DFT results

* Be6Hg2Mg3ZnTe12 [Cm, monoclinic]: HSEsol (remark: doubtful: it includes the strain energy of another functional's geometry) mixing energy relative to Be3HgZn2Te6 and Be3HgMg2Te6 in the P3m1 structure 2.343 meV per atom